Calculated properties

TiN(100)-supported Zn_4 cluster (bare support), lowest form found, unreacted with the surface
functional: r2SCAN+rVV10
remark: this method missed its lab check
−E$_{form}$ per atom of the adsorbed cluster, relative to isolated adatoms (positive = stable): 0.54 eV
ΔE for detaching one adatom to infinite separation on the surface: 1.09 eV
formation energy per atom relative to the bulk metal: 0.73 eV
binding energy per atom relative to free atoms (positive = bound): 0.96 eV
reaction energy for dissociation into adsorbed fragments of 2 and 2 atoms: 1.32 eV

a 3-atom Ir cluster on bare Si(100), with buckled dimers (p(2×2)), lowest form found, including any reaction with the surface
functional: DFT-PBEsol
remark: the same calculation in r2SCAN+rVV10 missed its lab check; an atom lies within the surface; the lowest form lies wholly beneath the top layer; another search's cluster is lower in this method; it reacts with the surface, and a lower structure may well be missing
−E$_{form}$ per atom of the adsorbed cluster, relative to isolated adatoms (positive = stable): 0.70 eV
formation energy per atom relative to the bulk metal: -0.37 eV

adsorbed Re 3-mer on O-modified W(110) (2×1 adlayer, θ = 1/2, threefold-coordinated sites), lowest form found, including any reaction with the surface
functional: DFT-PBEsol
remark: the same calculation in r2SCAN+rVV10 missed its lab check; it reacts with the surface, and a lower structure may well be missing
−E$_{form}$ per atom of the adsorbed cluster, relative to isolated adatoms (positive = stable): 1.43 eV
formation energy per atom relative to the bulk metal: 1.65 eV
binding energy per atom relative to free atoms (positive = bound): 7.14 eV

a 4-atom Al cluster on α-cristobalite SiO2(101) with 2.4 OSiMe3 and 2.4 OH per nm², lowest form found, unreacted with the surface
functional: HSE06+D3(BJ)//r2SCAN+rVV10
remark: the same calculation in r2SCAN+rVV10 missed its lab check; may include a change of the surface itself; an atom lies within the surface; includes the cost of raising sunken adatoms to the surface; rests on an intact structure that is metastable against reacting with the surface
−E$_{form}$ per atom of the adsorbed cluster, relative to isolated adatoms (positive = stable): 0.87 eV

monolayer WS$_2$ with an adsorbed Nb_5 cluster, lowest form found, unreacted with the surface
functional: rev-vdW-DF2
remark: the same calculation in r2SCAN+rVV10 missed its lab check; the intact adatom is only metastable
−E$_{form}$ per atom of the adsorbed cluster, relative to isolated adatoms (positive = stable): 2.51 eV
ΔE for detaching one adatom to infinite separation on the surface: 3.48 eV

monolayer MoTe$_2$ with an adsorbed Zn_6 cluster, lowest form found, unreacted with the surface
functional: r2SCAN+rVV10
remark: this method missed its lab check; a larger cell may hold a lower, longer shape
−E$_{form}$ per atom of the adsorbed cluster, relative to isolated adatoms (positive = stable): 0.37 eV
ΔE for detaching one adatom to infinite separation on the surface: 0.44 eV
formation energy per atom relative to the bulk metal: 1.11 eV
binding energy per atom relative to free atoms (positive = bound): 0.58 eV
reaction energy for dissociation into adsorbed fragments of 4 and 2 atoms: 0.74 eV
reaction energy for dissociation into adsorbed fragments of 3 and 3 atoms: 0.53 eV

a 2-atom Re cluster on bare TaC(100), lowest form found, unreacted with the surface
functional: RPBE
remark: the same calculation in r2SCAN+rVV10 missed its lab check
−E$_{form}$ per atom of the adsorbed cluster, relative to isolated adatoms (positive = stable): 0.99 eV
ΔE for detaching one adatom to infinite separation on the surface: 1.98 eV
formation energy per atom relative to the bulk metal: 2.43 eV
binding energy per atom relative to free atoms (positive = bound): 4.62 eV

5-atom tungsten nucleus on the graphene surface, lowest form found, unreacted with the surface
functional: r2SCAN+rVV10
remark: this method missed its lab check
−E$_{form}$ per atom of the adsorbed cluster, relative to isolated adatoms (positive = stable): 3.75 eV
ΔE for detaching one adatom to infinite separation on the surface: 5.10 eV
formation energy per atom relative to the bulk metal: 4.01 eV
binding energy per atom relative to free atoms (positive = bound): 4.34 eV
reaction energy for dissociation into adsorbed fragments of 3 and 2 atoms: 6.71 eV

Bi_2 on bare CoSi$_2$(111) terminated by a Si-Co-Si trilayer, lowest form found, unreacted with the surface
functional: RPBE
remark: the same calculation in r2SCAN+rVV10 missed its lab check
−E$_{form}$ per atom of the adsorbed cluster, relative to isolated adatoms (positive = stable): -0.34 eV
ΔE for detaching one adatom to infinite separation on the surface: -0.68 eV
binding energy per atom relative to free atoms (positive = bound): 2.78 eV

GaN(10$\bar{1}$0)-supported Mn_3 cluster (bare support), lowest form found, unreacted with the surface
functional: rev-vdW-DF2
remark: the same calculation in r2SCAN+rVV10 missed its lab check; the intact adatom is only metastable
−E$_{form}$ per atom of the adsorbed cluster, relative to isolated adatoms (positive = stable): 0.18 eV
ΔE for detaching one adatom to infinite separation on the surface: 0.15 eV

RuAl(110)-supported Sn_3 cluster (bare support), lowest form found, unreacted with the surface
functional: DFT-PBEsol
remark: the same calculation in r2SCAN+rVV10 missed its lab check
−E$_{form}$ per atom of the adsorbed cluster, relative to isolated adatoms (positive = stable): -0.09 eV
ΔE for detaching one adatom to infinite separation on the surface: -0.13 eV

Ti6 cluster adsorbed on the bare (100) surface of distorted cubic TaN, lowest form found, unreacted with the surface
functional: r2SCAN+rVV10
remark: this method missed its lab check; the intact adatom is only metastable; a larger cell may hold a lower, longer shape; rests on an intact structure that is metastable against reacting with the surface; the slab's magnetism may be an artefact; a soft, vacancy-free slab, unlike the real crystal
−E$_{form}$ per atom of the adsorbed cluster, relative to isolated adatoms (positive = stable): 1.04 eV
ΔE for detaching one adatom to infinite separation on the surface: 1.77 eV

a 6-atom Ni cluster on monolayer 1T-PtSe2, lowest form found, unreacted with the surface
functional: DFT-PBEsol
remark: the same calculation in r2SCAN+rVV10 missed its lab check; a larger cell may hold a lower, longer shape; rests on an intact structure that is metastable against reacting with the surface; a cluster changed between flat and heaped in this method; the flat form isn't level
−E$_{form}$ per atom of the adsorbed cluster, relative to isolated adatoms (positive = stable): 0.35 eV
ΔE for detaching one adatom to infinite separation on the surface: 0.80 eV
formation energy per atom relative to the bulk metal: 1.54 eV
binding energy per atom relative to free atoms (positive = bound): 3.92 eV
reaction energy for dissociation into adsorbed fragments of 4 and 2 atoms: 1.47 eV
reaction energy for dissociation into adsorbed fragments of 3 and 3 atoms: 1.20 eV

4-atom Mo nanocluster on the clean surface of hexagonal La$_2$O$_3$, (0001) orientation, lowest form found, unreacted with the surface
functional: HSE06+D3(BJ)//r2SCAN+rVV10
remark: the same calculation in r2SCAN+rVV10 missed its lab check; a much lower form may have been missed; the flat form isn't level
−E$_{form}$ per atom of the adsorbed cluster, relative to isolated adatoms (positive = stable): 2.05 eV
binding energy per atom relative to free atoms (positive = bound): 3.14 eV
reaction energy for dissociation into adsorbed fragments of 2 and 2 atoms: 2.82 eV

clean m-WO$_3$(001) surface with an adsorbed Co_3 cluster, lowest form found, unreacted with the surface
functional: r2SCAN+rVV10
remark: this method missed its lab check; may include a change of the surface itself; an atom lies within the surface
−E$_{form}$ per atom of the adsorbed cluster, relative to isolated adatoms (positive = stable): -0.55 eV
ΔE for detaching one adatom to infinite separation on the surface: -0.68 eV

a 5-atom Pd cluster on a free monolayer of MoS2, with one top S in 16 missing, lowest form found, unreacted with the surface
functional: rev-vdW-DF2
remark: the same calculation in r2SCAN+rVV10 missed its lab check; each separated part has a vacancy of its own
−E$_{form}$ per atom of the adsorbed cluster, relative to isolated adatoms (positive = stable): -1.19 eV
ΔE for detaching one adatom to infinite separation on the surface: -1.31 eV
reaction energy for dissociation into adsorbed fragments of 3 and 2 atoms: -0.86 eV

3-atom Mg nanocluster on adsorbate-free beta-Si$_3$N$_4$(0001), lowest form found, unreacted with the surface
functional: DFT-PBEsol
remark: the same calculation in r2SCAN+rVV10 missed its lab check; the intact adatom is only metastable; the surface is metastable, as it has a lower form
−E$_{form}$ per atom of the adsorbed cluster, relative to isolated adatoms (positive = stable): 0.00 eV
ΔE for detaching one adatom to infinite separation on the surface: -0.04 eV

a 6-atom Ta cluster on monolayer MoSe2, lowest form found, unreacted with the surface
functional: DFT-PBEsol
remark: the same calculation in r2SCAN+rVV10 missed its lab check; rests on an intact structure that is metastable against reacting with the surface
−E$_{form}$ per atom of the adsorbed cluster, relative to isolated adatoms (positive = stable): 3.43 eV
formation energy per atom relative to the bulk metal: 2.66 eV
binding energy per atom relative to free atoms (positive = bound): 6.27 eV
reaction energy for dissociation into adsorbed fragments of 4 and 2 atoms: 6.53 eV
reaction energy for dissociation into adsorbed fragments of 3 and 3 atoms: 5.61 eV

6-atom Al cluster on bare C54-TiSi$_2$(001), lowest form found, unreacted with the surface
functional: r2SCAN+rVV10
remark: this method missed its lab check; a larger cell may hold a lower, longer shape; rests on an intact structure that is metastable against reacting with the surface; the thin slab distorts; the surface is metastable, as it has a lower form
−E$_{form}$ per atom of the adsorbed cluster, relative to isolated adatoms (positive = stable): 0.44 eV
ΔE for detaching one adatom to infinite separation on the surface: 0.51 eV

cluster of 3 Zn atoms on a single layer of 1T-HfS$_2$, lowest form found, unreacted with the surface
functional: DFT-PBEsol
remark: the same calculation in r2SCAN+rVV10 missed its lab check; the flat form isn't level
−E$_{form}$ per atom of the adsorbed cluster, relative to isolated adatoms (positive = stable): 0.57 eV
ΔE for detaching one adatom to infinite separation on the surface: 1.18 eV
formation energy per atom relative to the bulk metal: 0.78 eV
binding energy per atom relative to free atoms (positive = bound): 0.80 eV

Ag(111)-supported Pd4 cluster, lowest form found, unreacted with the surface
functional: DFT-PBEsol
remark: the same calculation in r2SCAN+rVV10 missed its lab check; rests on an intact structure that is metastable against reacting with the surface
−E$_{form}$ per atom of the adsorbed cluster, relative to isolated adatoms (positive = stable): 0.52 eV
ΔE for detaching one adatom to infinite separation on the surface: 0.83 eV
formation energy per atom relative to the bulk metal: 0.95 eV
binding energy per atom relative to free atoms (positive = bound): 3.50 eV
reaction energy for dissociation into adsorbed fragments of 2 and 2 atoms: 1.16 eV

NiAl(110)-supported Mg_3 cluster (bare support), lowest form found, unreacted with the surface
functional: r2SCAN+rVV10
remark: this method missed its lab check
−E$_{form}$ per atom of the adsorbed cluster, relative to isolated adatoms (positive = stable): -0.02 eV
ΔE for detaching one adatom to infinite separation on the surface: 0.00 eV
formation energy per atom relative to the bulk metal: -0.21 eV
binding energy per atom relative to free atoms (positive = bound): 2.03 eV

Nb_6 cluster on the clean wurtzite ZnO(10$\bar{1}$0) surface, lowest form found, unreacted with the surface
functional: DFT-PBEsol
remark: the same calculation in r2SCAN+rVV10 missed its lab check; a larger cell may hold a lower, longer shape; rests on an intact structure that is metastable against reacting with the surface
−E$_{form}$ per atom of the adsorbed cluster, relative to isolated adatoms (positive = stable): 2.04 eV
ΔE for detaching one adatom to infinite separation on the surface: 2.98 eV
formation energy per atom relative to the bulk metal: 1.74 eV
reaction energy for dissociation into adsorbed fragments of 3 and 3 atoms: 1.44 eV

Zn_6 on bare Ge(100)-p(2×2) with tilted (buckled) dimers, lowest form found, unreacted with the surface
functional: DFT-PBEsol
remark: the same calculation in r2SCAN+rVV10 missed its lab check
−E$_{form}$ per atom of the adsorbed cluster, relative to isolated adatoms (positive = stable): 0.36 eV
ΔE for detaching one adatom to infinite separation on the surface: 0.51 eV
formation energy per atom relative to the bulk metal: 0.15 eV
binding energy per atom relative to free atoms (positive = bound): 1.43 eV
reaction energy for dissociation into adsorbed fragments of 4 and 2 atoms: 0.92 eV
reaction energy for dissociation into adsorbed fragments of 3 and 3 atoms: 0.62 eV